Simulation summary

formula; case; theory; remark; net Rh growth per cycle at 300 °C [atoms/nm²]; net Rh growth per cycle at 400 °C [atoms/nm²]
ABC-type thermal ALD of Rh on Rh(111) (A = Rh(CH₂CHCH₂)(CO)₂, B = O₂, C = H₂); doses: 10 Pa for 2 s then 100 Pa for 10 s then 100 Pa for 10 s, with 5 s purges; a mean-field microkinetic model on rev-vdW-DF2 (worse than guessing on published processes); "this model missed its lab check; depends on steps whose barriers are unknown; the model has no sink for the precursor's carbon, so any that stays limits growth; unlimited, CVD-like growth from an endless supply of gas, with solid C favoured"; 17; 300